Within r2SCAN, Mg3InB4 (space group P-6m2) is found to have a formation enthalpy of -0.15 eV/atom.
HfZr (space group P-6m2) was studied in r2SCAN, where its spectral bandwidth of optical hyperbolicity equals 0.00 eV, its C* equals 5, its lightness index L* equals 83, its CIELAB a* equals -3, its b* component in CIE L*a*b* color space equals 3 and its lowest plasma energy ħω_p over all polarisations equals 3.80 eV.